DFT results

When neutral Cs_K in trigonal CsK₂ScP₂O₈ [P3̄m1, no. 164] (28-atom host supercell, chemical potentials taken from the elemental phases) is calculated with r2SCAN, the E_f is 0.64 eV.
We ran PET-OMat-S (machine-learned potential) on neutral Va_N in rhombohedral YScN₂ [R3̄m, no. 166] (28-atom host supercell, chemical potentials taken from the elemental phases) and found that its E_f is 3.27 eV.